We ran PBEsol+DMFT on Co₆LuMgTi₄ in I4/mmm, tetragonal and found that its largest lasting moment of a d shell in the paramagnet is 0.389 μB, its largest instantaneous moment of a d shell is 1.616 μB and its mass enhancement of the quasiparticles is 1.552.
We ran DFT (r2SCAN) on ordered CdS₀.₂₅Se₀.₇₅ in R3m, rhombohedral (+2% biaxial strain in the (0001) plane) and found that its volume is 28.6 Å³ per atom.